Computed values

G0W0@ωB97X-D3(BJ)//ωB97X-D3(BJ) gives gaseous Ni(OMe) (name: methoxonickel) (remark: not checked against measurements) a negative of the energy of occupied level 19 relative to vacuum, counted from the highest, degenerate levels grouped of 29.1 eV. G0W0@ωB97X-D3(BJ)//ωB97X-D3(BJ) predicts that gaseous IrCp(vtms) (name: (cyclopentadienyl)(vinyltrimethylsilane)iridium) (remark: not checked against measurements) has a negative of the energy of occupied level 19 relative to vacuum, counted from the highest, degenerate levels grouped of 15.8 eV, a negative of the energy of occupied level 20 relative to vacuum, counted from the highest, degenerate levels grouped of 17.8 eV, a negative of the energy of occupied level 21 relative to vacuum, counted from the highest, degenerate levels grouped of 18.2 eV, a negative of the energy of occupied level 22 relative to vacuum, counted from the highest, degenerate levels grouped of 18.4 eV, a negative of the energy of occupied level 23 relative to vacuum, counted from the highest, degenerate levels grouped of 21.8 eV and a negative of the energy of occupied level 24 relative to vacuum, counted from the highest, degenerate levels grouped of 22.4 eV. G0W0@ωB97X-D3(BJ)//ωB97X-D3(BJ) predicts that gaseous Sb(OEt)2 (name: diethoxoantimony) (remark: not checked against measurements) has a negative of the energy of occupied level 19 relative to vacuum, counted from the highest, degenerate levels grouped of 20.3 eV, a negative of the energy of occupied level 20 relative to vacuum, counted from the highest, degenerate levels grouped of 20.6 eV, a negative of the energy of occupied level 21 relative to vacuum, counted from the highest, degenerate levels grouped of 23.9 eV, a negative of the energy of occupied level 22 relative to vacuum, counted from the highest, degenerate levels grouped of 30.1 eV and a negative of the energy of occupied level 23 relative to vacuum, counted from the highest, degenerate levels grouped of 30.5 eV. G0W0@ωB97X-D3(BJ)//ωB97X-D3(BJ) gives gaseous Mo(iPrCp)H2 (name: dihydrido(isopropylcyclopentadienyl)molybdenum) (remark: not checked against measurements) a negative of the energy of occupied level 19 relative to vacuum, counted from the highest, degenerate levels grouped of 14.5 eV, a negative of the energy of occupied level 20 relative to vacuum, counted from the highest, degenerate levels grouped of 15.1 eV, a negative of the energy of occupied level 21 relative to vacuum, counted from the highest, degenerate levels grouped of 15.7 eV, a negative of the energy of occupied level 22 relative to vacuum, counted from the highest, degenerate levels grouped of 17.3 eV, a negative of the energy of occupied level 23 relative to vacuum, counted from the highest, degenerate levels grouped of 18.2 eV and a negative of the energy of occupied level 24 relative to vacuum, counted from the highest, degenerate levels grouped of 18.5 eV. G0W0@ωB97X-D3(BJ)//ωB97X-D3(BJ) predicts that gaseous BiPh (name: phenylbismuth) (remark: not checked against measurements) has a negative of the energy of occupied level 19 relative to vacuum, counted from the highest, degenerate levels grouped of 19.6 eV, a negative of the energy of occupied level 20 relative to vacuum, counted from the highest, degenerate levels grouped of 23.4 eV and a negative of the energy of occupied level 21 relative to vacuum, counted from the highest, degenerate levels grouped of 26.3 eV. G0W0@ωB97X-D3(BJ)//ωB97X-D3(BJ) gives gaseous Rh(dmae) (name: (2-dimethylaminoethoxo)rhodium) (remark: not checked against measurements; a ground state's spin is unsure; spin-contaminated) a negative of the energy of occupied level 19 relative to vacuum, counted from the highest, degenerate levels grouped of 23.6 eV, a negative of the energy of occupied level 20 relative to vacuum, counted from the highest, degenerate levels grouped of 28.5 eV and a negative of the energy of occupied level 21 relative to vacuum, counted from the highest, degenerate levels grouped of 29.4 eV. G0W0@ωB97X-D3(BJ)//ωB97X-D3(BJ) predicts that gaseous TiCl2(NEtMe) (name: dichloro(ethylmethylamido)titanium) (remark: not checked against measurements) has a negative of the energy of occupied level 19 relative to vacuum, counted from the highest, degenerate levels grouped of 24.4 eV and a negative of the energy of occupied level 20 relative to vacuum, counted from the highest, degenerate levels grouped of 27.9 eV. G0W0@ωB97X-D3(BJ)//ωB97X-D3(BJ) predicts that gaseous TaF5(thf) (name: pentafluoro(tetrahydrofuran)tantalum) (remark: not checked against measurements) has a negative of the energy of occupied level 19 relative to vacuum, counted from the highest, degenerate levels grouped of 21.1 eV, a negative of the energy of occupied level 20 relative to vacuum, counted from the highest, degenerate levels grouped of 25.2 eV, a negative of the energy of occupied level 21 relative to vacuum, counted from the highest, degenerate levels grouped of 26.3 eV, a negative of the energy of occupied level 22 relative to vacuum, counted from the highest, degenerate levels grouped of 33.6 eV, a negative of the energy of occupied level 23 relative to vacuum, counted from the highest, degenerate levels grouped of 35.4 eV and a negative of the energy of occupied level 24 relative to vacuum, counted from the highest, degenerate levels grouped of 36.3 eV.